Computed values

Am1 Ce4 N5 in I4/mmm, No. 139
functional: r2SCAN meta-GGA
product of resistivity and electron mean free path along the least favourable axis: 34.0 ×10⁻¹⁶ Ω m²
spin polarisation of the current: -38 %

Co2 Mg2 Si1 in P4/mbm, No. 127
functional: r2SCAN meta-GGA
product of resistivity and electron mean free path along the least favourable axis: 46.1 ×10⁻¹⁶ Ω m²

Sc2RuGe in P4/mmm
functional: r2SCAN meta-GGA
product of resistivity and electron mean free path along the least favourable axis: 23.6 ×10⁻¹⁶ Ω m²

Mn4 Ni15 Zn1 in P4/mmm, No. 123
functional: r2SCAN meta-GGA
product of resistivity and electron mean free path along the least favourable axis: 13.7 ×10⁻¹⁶ Ω m²
spin polarisation of the current: 49 %

O2 Zr5 in C2/c, No. 15
functional: r2SCAN meta-GGA
product of resistivity and electron mean free path along the least favourable axis: 47.1 ×10⁻¹⁶ Ω m²

Ag1 In1 La6 in I4/mmm, No. 139
functional: r2SCAN meta-GGA
product of resistivity and electron mean free path along the least favourable axis: 24.9 ×10⁻¹⁶ Ω m²

Ni12 Sc1 Sn3 in P4/mmm, No. 123
functional: r2SCAN meta-GGA
product of resistivity and electron mean free path along the least favourable axis: 43.1 ×10⁻¹⁶ Ω m²
spin polarisation of the current: 18 %

As3 Cs2 Mo3 in P-6m2, No. 187
functional: r2SCAN+rVV10
product of resistivity and electron mean free path along the least favourable axis: 205 ×10⁻¹⁶ Ω m²

Bi1 Pd2 Te1 in Pbcm, No. 57
functional: r2SCAN meta-GGA
product of resistivity and electron mean free path along the least favourable axis: 21.3 ×10⁻¹⁶ Ω m²

Al9 Mg2 Ni3 in C2/c, No. 15
functional: r2SCAN meta-GGA
product of resistivity and electron mean free path along the least favourable axis: 38.6 ×10⁻¹⁶ Ω m²

Ca2 Sb3 in Pnna, No. 52
functional: r2SCAN+rVV10
product of resistivity and electron mean free path along the least favourable axis: 169 ×10⁻¹⁶ Ω m²

As1 Lu4 S3 in I4/mmm, No. 139
functional: r2SCAN meta-GGA
product of resistivity and electron mean free path along the least favourable axis: 14.2 ×10⁻¹⁶ Ω m²